{"compound": "intermetallic TiCuAl2", "space_group": "R-3m, #166", "system": "(11-20) surface plane, film 4.2 angstroms in thickness", "method": "HSE06", "calculated band gap [eV]": 0.00}
{"compound": "intermetallic Hf2RhZn", "space_group": "P4/mmm, #123", "system": "(110) surface plane, film 7.0 angstroms in thickness", "method": "PBEsol", "calculated band gap [eV]": 0.00}
{"compound": "CsCd2BO3Cl2", "space_group": "R32, #155", "method": "r²SCANh", "calculated band gap [eV]": 3.91}
{"compound": "intermetallic Ag2Al", "space_group": "C2/c, #15", "system": "(110) surface plane, film 8.2 angstroms in thickness", "method": "HSE06", "calculated band gap [eV]": 0.00}
{"compound": "intermetallic Fe4Pt2Pd2Ni", "space_group": "C2/m, #12", "system": "(100) surface plane, film 10.7 angstroms in thickness", "method": "HSE06", "calculated band gap [eV]": 0.00}
{"compound": "intermetallic Rh3Ga", "space_group": "Pm-3m, #221", "system": "(111) surface plane, film 13.1 angstroms in thickness", "method": "BEEF-vdW", "calculated band gap [eV]": 0.00}
{"compound": "Li6AsBi", "space_group": "Amm2, #38", "method": "HSE06", "calculated band gap [eV]": 0.69}
{"compound": "aluminum (Al)", "space_group": "P4_132, #213", "system": "(001) surface plane, film 5.2 angstroms in thickness", "method": "HSE06", "calculated band gap [eV]": 0.00, "expt.": "bulk Al (phase not stated): band gap 0 eV (a metal, no gap)"}
{"compound": "thallium hexafluoroarsenate (TlAsF6)", "space_group": "R-3, #148", "system": "(11-20) surface plane, film 11.3 angstroms in thickness", "method": "PBEsol", "calculated band gap [eV]": 4.29}
{"compound": "In2Sb2Se3Te3", "space_group": "P1, #1", "method": "HSE06+D3(BJ)", "calculated band gap [eV]": 0.00}
{"compound": "ZrSnO4 (zirconium tin oxide)", "space_group": "I-4m2, #119", "system": "(100) surface plane, film 4.0 angstroms in thickness", "method": "HSE06", "calculated band gap [eV]": 4.48}
{"compound": "Cs4Sb2O5", "space_group": "Cm, #8", "method": "DSH", "calculated band gap [eV]": 5.20}